DFT results

an optimally tuned hybrid with spin-orbit coupling run on LiTaO3 (Pnma) finished: computed band-gap energy = 4.90 eV; vs experiment: LiTaO3 (R3c): band gap 4.7 eV
DD-RSH-CAM run on Ca3N2 (R32) finished: computed band-gap energy = 1.57 eV; vs experiment: Ca3N2 (α, anti-bixbyite, Ia-3): band gap 1.55 eV
the RPA on two polymorphs run on SrC2-II (C2/c) finished: RPA correction to ΔE relative to the starting polymorph = 0.0 meV atom⁻¹, E_RPA − E_RPA(start) = 0.0 meV atom⁻¹
r2SCAN+U run on MnFe6In4SnO18 (P312) finished: largest atomic magnetic moment = 4.30 μB, saturation magnetisation μ_0M_s = 0.17 T, energetic preference for ferromagnetism over the lowest-lying alternative ordering = -180 meV per magnetic atom
r²SCAN run on rhombohedral Hf2GeN4 (R-3) finished: ρ_calc = 8.03 g cm⁻³, E_hull (compound itself excluded from the hull) = 133 meV atom⁻¹, E_coh = 6.28 eV/atom
r²SCAN run on monoclinic Sn4Al2Ru (C2) finished: formation energy per atom = -0.20 eV/atom
r²SCAN run on triclinic RuInSrO5 (P-1) finished: computed lowest direct bandgap = 1.24 eV
r²SCAN run on monoclinic ScMnMg3N4 (Cm) finished: computed band-gap energy = 1.30 eV
r2SCAN+rVV10 run on rhombohedral AlNa2IO6 (R3) finished: formation energy per atom = -1.72 eV/atom
r²SCAN run on orthorhombic Ni4Fe2N (Cmmm) finished: largest atomic magnetic moment = 3.16 μB, saturation magnetisation μ_0M_s = 1.27 T, magnitude of the spin polarization at the Fermi level = 42 %, energetic preference for ferromagnetism over the lowest-lying alternative ordering = 6 meV per magnetic atom
r²SCAN run on orthorhombic Sn7InV4 (Amm2) finished: largest atomic magnetic moment = 2.04 μB, saturation magnetisation μ_0M_s = 0.00 T, magnitude of the spin polarization at the Fermi level = 0.00 %, energetic preference for ferromagnetism over the lowest-lying alternative ordering = -246.1 meV per magnetic atom
r²SCAN run on ScSiO3 (P-31m) finished: computed band-gap energy = 2.84 eV